{"formula": "tetragonal HgCd₂S₂Se", "sg": "I4̄m2", "xc": "r2SCAN meta-GGA", "D_calc [g/cm^3]": 5.869, "average nearest-neighbor distance [Å]": 2.574, "a-axis lattice constant [Å]": 4.242, "length of lattice vector c [Å]": 17.88, "average distance from the Hg site to its 4 nearest neighbors [Å]": 2.577}
{"formula": "rhombohedral In₂Al₃P₅", "sg": "R3m", "xc": "r2SCAN meta-GGA", "D_calc [g/cm^3]": 3.432, "average nearest-neighbor distance [Å]": 2.400, "a-axis lattice constant [Å]": 3.991, "length of lattice vector c [Å]": 48.99, "average distance from the P site to its 4 nearest neighbors [Å]": 2.448}
{"formula": "monoclinic Al₂S₂Te", "sg": "C2/m", "xc": "r²SCAN+D3(BJ)", "D_calc [g/cm^3]": 3.428, "average nearest-neighbor distance [Å]": 2.343, "a-axis lattice constant [Å]": 21.38, "b [Å]": 3.667, "length of lattice vector c [Å]": 6.093, "lattice angle β of the conventional cell [°]": 94.61}
{"formula": "cubic Mn₂FePb", "sg": "F4̄3m", "xc": "r2SCAN meta-GGA", "remark": "not the ground state", "D_calc [g/cm^3]": 9.305, "average nearest-neighbor distance [Å]": 2.786, "a-axis lattice constant [Å]": 6.433, "average distance from the Pb site to its 8 nearest neighbors [Å]": 2.786}
{"formula": "GaVO4", "sg": "P2/c", "xc": "HSE06 hybrid DFT", "D_calc [g/cm^3]": 5.342, "average nearest-neighbor distance [Å]": 1.791, "a-axis lattice constant [Å]": 4.436, "b [Å]": 5.467, "length of lattice vector c [Å]": 4.734, "lattice angle β of the conventional cell [°]": 90.55}
{"formula": "tetragonal TiV₂Mn₃", "sg": "P4/mmm", "xc": "r2SCAN meta-GGA", "remark": "doubtful", "D_calc [g/cm^3]": 6.472, "average nearest-neighbor distance [Å]": 2.567, "a-axis lattice constant [Å]": 2.971, "length of lattice vector c [Å]": 9.141, "average distance from the V site to its 8 nearest neighbors [Å]": 2.564}
{"formula": "tetragonal ZnCd₃Te₄", "sg": "I4̄2m", "xc": "r2SCAN meta-GGA", "D_calc [g/cm^3]": 5.666, "average nearest-neighbor distance [Å]": 2.726, "a-axis lattice constant [Å]": 6.448, "length of lattice vector c [Å]": 12.87, "average distance from the Zn site to its 4 nearest neighbors [Å]": 2.660}
{"formula": "MgHgZnS3", "sg": "Cm", "xc": "r2SCAN meta-GGA", "D_calc [g/cm^3]": 4.739, "average nearest-neighbor distance [Å]": 2.390, "a-axis lattice constant [Å]": 13.25, "b [Å]": 3.983, "length of lattice vector c [Å]": 5.673, "lattice angle β of the conventional cell [°]": 115.2}
{"formula": "tetragonal SrCa₂CuN", "sg": "P4/mmm", "xc": "r2SCAN meta-GGA", "D_calc [g/cm^3]": 3.363, "average nearest-neighbor distance [Å]": 2.644, "a-axis lattice constant [Å]": 4.799, "length of lattice vector c [Å]": 5.260, "average distance from the Cu site to its 12 nearest neighbors [Å]": 3.504}
{"formula": "rhombohedral HgHfF₆", "sg": "R3̄", "xc": "DFT (PBEsol)", "remark": "doubtful", "D_calc [g/cm^3]": 5.533, "a-axis lattice constant [Å]": 5.868, "length of lattice vector c [Å]": 14.89}
{"formula": "TaW2Nb2", "sg": "I4/mmm", "xc": "r2SCAN meta-GGA", "D_calc [g/cm^3]": 14.33, "average nearest-neighbor distance [Å]": 2.782, "a-axis lattice constant [Å]": 3.237, "length of lattice vector c [Å]": 16.25, "average distance from the Nb site to its 8 nearest neighbors [Å]": 2.823}
{"formula": "Ga2Al2PBi3", "sg": "R3m", "xc": "r2SCAN meta-GGA", "D_calc [g/cm^3]": 6.074, "average nearest-neighbor distance [Å]": 2.603, "a-axis lattice constant [Å]": 4.349, "length of lattice vector c [Å]": 42.63, "average distance from the Bi site to its 4 nearest neighbors [Å]": 2.712}
{"formula": "monoclinic SrLa₂TiO₆", "sg": "C2/m", "xc": "HSE06 hybrid DFT", "D_calc [g/cm^3]": 5.838, "average nearest-neighbor distance [Å]": 2.091, "a-axis lattice constant [Å]": 10.04, "b [Å]": 5.801, "length of lattice vector c [Å]": 5.845, "lattice angle β of the conventional cell [°]": 121.7}
{"formula": "rhombohedral In₄AlPSb₄", "sg": "R3m", "xc": "r2SCAN meta-GGA", "D_calc [g/cm^3]": 5.202, "average nearest-neighbor distance [Å]": 2.703, "a-axis lattice constant [Å]": 4.490, "length of lattice vector c [Å]": 55.08, "average distance from the P site to its 4 nearest neighbors [Å]": 2.657}
{"formula": "orthorhombic MgHg₂S₃", "sg": "Cmc2₁", "xc": "r2SCAN meta-GGA", "D_calc [g/cm^3]": 5.814, "average nearest-neighbor distance [Å]": 2.486, "a-axis lattice constant [Å]": 12.36, "b [Å]": 7.144, "length of lattice vector c [Å]": 6.747, "average distance from the S site to its 4 nearest neighbors [Å]": 2.528}
{"formula": "trigonal AlB₂P₃", "sg": "P3m1", "xc": "r2SCAN meta-GGA", "D_calc [g/cm^3]": 2.711, "average nearest-neighbor distance [Å]": 2.029, "a-axis lattice constant [Å]": 3.409, "length of lattice vector c [Å]": 8.614, "average P-site bond length (first coordination sphere) [Å]": 2.041}
{"formula": "tetragonal NaSbTe₂", "sg": "P4mm", "xc": "DFT (PBEsol)", "D_calc [g/cm^3]": 5.414, "average nearest-neighbor distance [Å]": 2.924, "a-axis lattice constant [Å]": 4.363, "length of lattice vector c [Å]": 6.443, "average distance from the Na site to its 6 nearest neighbors [Å]": 3.131, "experiment": "NaSbTe2 (cubic, Fm-3m): density = 5.24 g/cm³ (calculated from lattice parameters; quenched, metastable)"}
{"formula": "tetragonal In₂Ga₂SbAs₃", "sg": "P4mm", "xc": "r2SCAN meta-GGA", "D_calc [g/cm^3]": 6.466, "average nearest-neighbor distance [Å]": 2.681, "a-axis lattice constant [Å]": 5.553, "length of lattice vector c [Å]": 5.959, "mean nearest-neighbour (NN) distance of antimony for a coordination number of 5 [Å]": 2.784, "mean nearest-neighbour (NN) distance of arsenic for a coordination number of 5 [Å]": 2.776}
{"formula": "Mg5CdS2Se4", "sg": "P1", "xc": "r2SCAN meta-GGA", "D_calc [g/cm^3]": 3.339, "average nearest-neighbor distance [Å]": 2.501, "a-axis lattice constant [Å]": 7.200, "b [Å]": 7.201, "length of lattice vector c [Å]": 7.206, "average distance from the Mg site to its 4 nearest neighbors [Å]": 2.537}
{"formula": "tetragonal NbNiRhAl₃", "sg": "I4/mmm", "xc": "r2SCAN meta-GGA", "D_calc [g/cm^3]": 6.668, "average nearest-neighbor distance [Å]": 2.579, "a-axis lattice constant [Å]": 4.127, "length of lattice vector c [Å]": 19.61, "mean nearest-neighbour (NN) distance of nickel for a coordination number of 8 [Å]": 2.530, "mean nearest-neighbour (NN) distance of rhodium for a coordination number of 8 [Å]": 2.530}
{"formula": "hexagonal Zr₅MoC₂N₄", "sg": "P6̄m2", "xc": "r2SCAN meta-GGA", "D_calc [g/cm^3]": 7.277, "average nearest-neighbor distance [Å]": 2.248, "a-axis lattice constant [Å]": 3.167, "length of lattice vector c [Å]": 16.61, "average distance from the Mo site to its 6 nearest neighbors [Å]": 2.197}
{"formula": "rhombohedral Ge₇S₃Se₄", "sg": "R3m", "xc": "DFT (PBEsol)", "D_calc [g/cm^3]": 5.255, "average nearest-neighbor distance [Å]": 2.618, "a-axis lattice constant [Å]": 3.852, "length of lattice vector c [Å]": 67.90, "average distance from the Ge site to its 6 nearest neighbors [Å]": 2.757}
{"formula": "Zr2Co", "sg": "I4/mcm", "xc": "r2SCAN meta-GGA", "D_calc [g/cm^3]": 7.267, "average nearest-neighbor distance [Å]": 2.708, "a-axis lattice constant [Å]": 6.296, "length of lattice vector c [Å]": 5.566, "mean nearest-neighbour (NN) distance of zirconium for a coordination number of 15 [Å]": 3.165, "experiment": "a = 6.363, c = 5.469 Å (CuAl2 type, single crystal, single-crystal X-ray diffraction)"}
{"formula": "monoclinic aluminum antimonate", "sg": "P2₁/c", "xc": "r2SCAN meta-GGA", "D_calc [g/cm^3]": 5.733, "average nearest-neighbor distance [Å]": 1.910, "a-axis lattice constant [Å]": 5.392, "b [Å]": 4.565, "length of lattice vector c [Å]": 5.475, "lattice angle β of the conventional cell [°]": 113.9}
{"formula": "trigonal ZrPdTe₄", "sg": "P3̄m1", "xc": "r2SCAN meta-GGA", "D_calc [g/cm^3]": 6.699, "average nearest-neighbor distance [Å]": 2.805, "a-axis lattice constant [Å]": 4.025, "length of lattice vector c [Å]": 12.51, "average distance from the Zr site to its 6 nearest neighbors [Å]": 2.916}
{"formula": "orthorhombic Ti₃MoN₂", "sg": "Imma", "xc": "r2SCAN meta-GGA", "D_calc [g/cm^3]": 6.061, "average nearest-neighbor distance [Å]": 2.043, "a-axis lattice constant [Å]": 6.030, "b [Å]": 6.941, "length of lattice vector c [Å]": 7.005, "average distance from the Mo site to its 3 nearest neighbors [Å]": 2.099}
{"formula": "monoclinic Cu₂HgSnSTe₂Se", "sg": "Cm", "xc": "r2SCAN meta-GGA", "D_calc [g/cm^3]": 6.358, "average nearest-neighbor distance [Å]": 2.459, "a-axis lattice constant [Å]": 8.476, "b [Å]": 8.507, "length of lattice vector c [Å]": 7.239, "lattice angle β of the conventional cell [°]": 125.6}
{"formula": "K2SnHfTe3Se", "sg": "Pm", "xc": "r2SCAN meta-GGA", "D_calc [g/cm^3]": 5.267, "average nearest-neighbor distance [Å]": 3.010, "a-axis lattice constant [Å]": 7.756, "b [Å]": 4.271, "length of lattice vector c [Å]": 8.274, "lattice angle β of the conventional cell [°]": 105.6}
{"formula": "tetragonal Ag₂IrNiCu₂Al₂", "sg": "P4̄m2", "xc": "r2SCAN meta-GGA", "D_calc [g/cm^3]": 9.822, "average nearest-neighbor distance [Å]": 2.606, "a-axis lattice constant [Å]": 3.902, "length of lattice vector c [Å]": 7.193, "average distance from the Ag site to its 14 nearest neighbors [Å]": 2.820}
{"formula": "Y3Zr", "sg": "Pm-3m", "xc": "r2SCAN meta-GGA", "D_calc [g/cm^3]": 4.982, "average nearest-neighbor distance [Å]": 3.481, "a-axis lattice constant [Å]": 4.923, "average distance from the Y site to its 12 nearest neighbors [Å]": 3.481}
{"formula": "defect chalcopyrite cadmium aluminum selenide", "xc": "r2SCAN meta-GGA", "D_calc [g/cm^3]": 4.389, "average nearest-neighbor distance [Å]": 2.437, "a-axis lattice constant [Å]": 5.820, "length of lattice vector c [Å]": 10.77, "average distance from the Cd site to its 4 nearest neighbors [Å]": 2.659, "experiment": "density = 4.54 g/cm³ (defect chalcopyrite), a = 5.73, c = 10.6 Å (defect chalcopyrite, 298 K)"}
{"formula": "rhombohedral SrAuNiZn", "sg": "R3m", "xc": "r2SCAN meta-GGA", "D_calc [g/cm^3]": 7.811, "average nearest-neighbor distance [Å]": 2.649, "a-axis lattice constant [Å]": 4.378, "length of lattice vector c [Å]": 15.70, "average distance from the Au site to its 6 nearest neighbors [Å]": 2.560}